When Mn2Sn3O8 [C2/m, monoclinic] is calculated with PBEsol+DMFT at 600 K with no U on the anions, the photon energy at α = 5 × 10⁴ cm⁻¹ for an insulator in DMFT is 3.0 eV, the DMFT absorption coefficient at 633 nm is 1.2 per μm, the reflectance at a wavelength of 633 nm from dynamical mean-field theory is 13 %, the paramagnetic band gap in the DMFT optical calculation is 1.1 eV and the DMFT solar absorptance of an insulating film 200 nm thick is 21 %.

We ran r2SCAN+DMFT at 600 K with no U on the anions on SrV4O10 [P-1, triclinic] and found that its photon energy at α = 5 × 10⁴ cm⁻¹ for an insulator in DMFT is 1.1 eV, its DMFT solar absorptance of an insulating film 200 nm thick is 60 %, its DMFT absorption coefficient at 633 nm is 7.4 per μm and its reflectance at a wavelength of 633 nm from dynamical mean-field theory is 15 %.

We ran r2SCAN+DMFT at 600 K with no U on the anions on SrZnV(PO4)2 [P-1, triclinic] and found that its photon energy at α = 5 × 10⁴ cm⁻¹ for an insulator in DMFT is 6.3 eV, its solar-weighted absorptance of a 200 nm layer from dynamical mean-field theory is 0.3 %, its DMFT absorption coefficient at 633 nm is 0.0 per μm, its reflectance at a wavelength of 633 nm from dynamical mean-field theory is 8 % and its paramagnetic band gap in the DMFT optical calculation is 2.6 eV.

We ran PBEsol+DMFT at 600 K with no U on the anions on langasite-type Sr3Fe3TaSi2O14 and found that its photon energy at α = 5 × 10⁴ cm⁻¹ for an insulator in DMFT is 4.0 eV, its DMFT absorption coefficient at 633 nm is 0.0 per μm, its reflectance at a wavelength of 633 nm from dynamical mean-field theory is 10 %, its paramagnetic band gap in the DMFT optical calculation is 3.5 eV and its DMFT solar absorptance of an insulating film 200 nm thick is 1 %.

We ran PBEsol+DMFT at 600 K with no U on the anions on wurtzite CoO [P6_3mc, hexagonal] and found that its photon energy at α = 5 × 10⁴ cm⁻¹ for an insulator in DMFT is 3.1 eV, its DMFT absorption coefficient at 633 nm is 2.3 per μm, its reflectance at a wavelength of 633 nm from dynamical mean-field theory is 11 %, its paramagnetic band gap in the DMFT optical calculation is 1.2 eV and its DMFT solar absorptance of an insulating film 200 nm thick is 29 %.

When ZnVO(SeO3)2 [P2_1/c, monoclinic] is calculated with r2SCAN+DMFT at 600 K with no U on the anions, the photon energy at α = 5 × 10⁴ cm⁻¹ for an insulator in DMFT is 4.0 eV, the DMFT solar absorptance of an insulating film 200 nm thick is 11 %, the DMFT absorption coefficient at 633 nm is 0.6 per μm and the reflectance at a wavelength of 633 nm from dynamical mean-field theory is 12 %.

We ran PBEsol+DMFT at 600 K with no U on the anions on BaSrMn2O6 [P6_3/mmc, hexagonal] and found that its photon energy at α = 5 × 10⁴ cm⁻¹ for an insulator in DMFT is 1.8 eV, its DMFT absorption coefficient at 633 nm is 8.1 per μm, its reflectance at a wavelength of 633 nm from dynamical mean-field theory is 26 %, its paramagnetic band gap in the DMFT optical calculation is 1.4 eV and its solar-weighted absorptance of a 200 nm layer from dynamical mean-field theory is 50.1 %.